formula; space group; functional; result
InPS4; I-4; r²SCAN, static, by perturbation theory; "maximum co-polarised NLO coefficient d in the static limit 34.59 pm/V; powder-averaged static SHG coefficient 25.32 pm/V"
Cu7AgP16; P1; DFT-r2SCAN; average volume per atom 16.3 Å3/atom